YF3(010), reaction Y* + F* + HI(g) → YI* + HF(g) at a top Y atom (originally bonded to 8 F), 1.66 nm² surface cell by HSE06-D3(BJ)//r2SCAN+rVV10 (remark: not checked against measurements) -> reaction energy of ligand uptake -0.06 eV
atomic N adsorbed on hydroxylated wurtzite ZnO(0001), with 5.6 bridging OH per nm², areal density of adsorbates: 0.92 nm⁻² by r2SCAN+rVV10 in VASP (remark: not checked against measurements; the slab has an unscreened polarization field; a bond of the surface opens) -> adsorption energy (negative if bound) -1.83 eV, adsorption energy referenced to half a gas-phase N2 molecule 2.95 eV
gas-phase ion-pair formation e⁻ + Si(CH2Ph)(OMe)3 → Si(OMe)3⁺ + CH2Ph⁻ + e⁻ by PBE0-D3(BJ)//ωB97X-D3(BJ) (remark: not checked against measurements) -> thermodynamic threshold energy at 0 K 8.82 eV
BN (space group F-43m), interstitial Al, charge +3, no free-carrier scattering, 1e20 defects/cm³, 300 K, relaxation-time approximation by HSE06 (partly with r2SCAN force constants) + T-matrix and Boltzmann transport (remark: the same calculation in r2SCAN missed its lab check on dopants that give free carriers; the defect's scattering is probably a little low) -> upper cutoff frequency for 50% of the cumulative phonon thermal conductivity 4.8 THz, mean free path below which phonons carry 50% of the heat 980 nm